HZnOF (Pnma) by vdW-DF-cx (remark: doubtful: it includes the strain energy of another functional's geometry) => formation energy per atom -1.66 eV per atom
chromium gallium carbide (R3m) by LAK (remark: doubtful: it includes the strain energy of another functional's geometry) => formation energy per atom 0.19 eV per atom
ordered Mg0.5Cd0.5O (I-42d) by r2SCAN => formation energy per atom -2.04 eV per atom
RbK2H3 (Immm) by r2SCAN => formation energy per atom -0.22 eV per atom
FeCo2AlC (P4/mmm) by PBEsol => formation energy per atom -0.28 eV per atom
MgPb3S4 (C2/m) by HSE06 => formation energy per atom -0.78 eV per atom
Ca3IrAl3Si2 (P-62m) by PBEsol => formation energy per atom -0.58 eV per atom
B5N2P2As (Cm) by SevenNet-l3i5 (machine-learned potential) (remark: doubtful: it relaxed to a cell whose proportions differ from the given one's by over 8%) => formation energy per atom -0.21 eV per atom
TaNbAsBi (Pmm2) by HSE06 => formation energy per atom -0.17 eV per atom
ordered Hf0.75Zr1.25Al (Cm) by r2SCAN+D3(BJ) => formation energy per atom -0.25 eV per atom
TiCoS2 (P-31m) by PBEsol (remark: doubtful) => formation energy per atom -0.93 eV per atom
RuPt3Ni2 (P3m1) by PBEsol => formation energy per atom 0.08 eV per atom
CsSnH (Ama2) by BLYP => formation energy per atom -0.34 eV per atom
Cs3La3TeS5 (Cm) by MACE-MPA-0 (machine-learned potential) => formation energy per atom -1.80 eV per atom
Ba2SrAs2O8 (R-3m) by PBEsol => formation energy per atom -2.36 eV per atom
LaMgAg2In2 (P-3m1) by r2SCAN => formation energy per atom -0.37 eV per atom
HfSn2PtS8 (C2/m) by HSE06 => formation energy per atom -0.72 eV per atom
W6IrNi (Pm-3) by PBEsol => formation energy per atom 0.06 eV per atom
ordered Zr0.75Ti0.25S2 (R-3m) by PBEsol => formation energy per atom -1.52 eV per atom
Nb3Ru (Fm-3m) by PET-OMAD-S (machine-learned potential) => formation energy per atom -0.20 eV per atom
Ba3GeS5 (P-43m) by PBEsol+D3 => formation energy per atom -1.74 eV per atom
BaSb2O6 (P4/mmm) by LAK (remark: doubtful: it includes the strain energy of another functional's geometry) => formation energy per atom -1.98 eV per atom
wurtzite boron arsenide by PET-OMat-S (machine-learned potential) => formation energy per atom 0.00 eV per atom
HfTiGe2Te2 (P4mm) by LDA => formation energy per atom -0.70 eV per atom
Ag2SiSe3 (P21/c) by LDA (remark: doubtful: it includes the strain energy of another functional's geometry) => formation energy per atom -0.20 eV per atom
Sb2CrO2S3 (I4/mmm) by PBEsol => formation energy per atom -0.70 eV per atom
MgAs2 (P21/m) by LDA (remark: doubtful: it includes the strain energy of another functional's geometry) => formation energy per atom -0.18 eV per atom
Na2BaPtO4 (I-4m2) by MACE-MPA-0 (machine-learned potential) => formation energy per atom -1.56 eV per atom
SrPbTi2O6 (Pmm2) by LDA (remark: doubtful: it includes the strain energy of another functional's geometry) => formation energy per atom -3.13 eV per atom
NaRhF6 (R-3) by r2SCAN+D3(BJ) => formation energy per atom -1.99 eV per atom
ScNb3Zr2 (P-62m) by r2SCAN+SOC => formation energy per atom 0.23 eV per atom
Au2MnGeSe4 (I-42m) by PBEsol => formation energy per atom -0.07 eV per atom